CrGa (space group Pm-3m, cubic) was studied in MS0, where its net magnetic moment μ equals 0.00 μB/atom. Co2Ga2IrMn2Pd (space group P-4m2, tetragonal) ((001) plane strained biaxially by +2.4%) was studied in DFT-r2SCAN, where its net magnetic moment μ equals 1.21 μB/atom. Within DFT-r2SCAN, Cu4GeNi2O10Si (space group Cm, monoclinic) (+1.5% [001] uniaxial strain) (remark: doubtful: two programs disagree under PBEsol) is found to have a net magnetic moment μ of 0.44 μB/atom. Within DFT-r2SCAN, NbMnNi2 (space group I4/mmm) (spins parallel) is found to have a net magnetic moment μ of 0.69 μB/atom. Co4IrNi2 (space group R3m, rhombohedral) (under biaxial strain of -3% in the (0001) plane, other dimensions fixed) was studied in BEEF-vdW, where its net magnetic moment μ equals 1.16 μB/atom. TaCr3S8 (space group R-3m) (spins 120° order) was studied in DFT-HSE06, where its net magnetic moment μ equals 0.00 μB/atom. WIrCo2 (space group Cmcm) (-0.8% biaxial strain in the (010) plane) was studied in DFT-PBEsol, where its net magnetic moment μ equals 0.12 μB/atom. Within DFT-r2SCAN, Ca2Co2CuO5 (space group Amm2, orthorhombic) is found to have a net magnetic moment μ of 0.48 μB/atom. CrRbSe2 (space group R-3m, rhombohedral) (UUDD spin arrangement) was studied in SCAN0, where its net magnetic moment μ equals 0.00 μB/atom. TaVPt2Se8 (space group P-1) was studied in optB86b-vdW, where its net magnetic moment μ equals 0.15 μB/atom. MgMnO6Te (space group P312, trigonal) (under 8 GPa) was studied in DFT-PBEsol (remark: not the ground state), where its net magnetic moment μ equals 0.33 μB/atom. AgCo7Ta4 (space group R-3m, rhombohedral) (-3% uniaxial deformation along [1-100], cell otherwise fixed) was studied in DFT-HSE06, where its net magnetic moment μ equals 1.32 μB/atom. Within HISS, Cu3Ti2 (space group I4/mmm, tetragonal) is found to have a net magnetic moment μ of 0.39 μB/atom. Within EV93, UIrSi (space group Pnma) (+1.5% biaxial strain in the (001) plane) is found to have a net magnetic moment μ of 0.46 μB/atom. Within vdW-DF-cx, CuMoFe2Pt4 (space group P4/mmm) is found to have a net magnetic moment μ of 0.83 μB/atom. Within DFT-PBEsol, CrCu2GaO4 (space group P-3m1, trigonal) (++− spin pattern) is found to have a net magnetic moment μ of 0.12 μB/atom.